{"compound": "orthorhombic Y8O3N3", "space_group": "C222, #21", "method": "TM", "D(E) averaged from about 0.4 eV below to about 0.4 eV above E_F [states/eV per atom]": 0.519}
{"compound": "trigonal RuCu8Al3", "space_group": "P3m1, #156", "system": "Au(Cu) defect (site 1 of 8), doped with 3.12% gold", "method": "r2SCAN+SOC", "D(E) averaged from about 0.4 eV below to about 0.4 eV above E_F [states/eV per atom]": 0.354}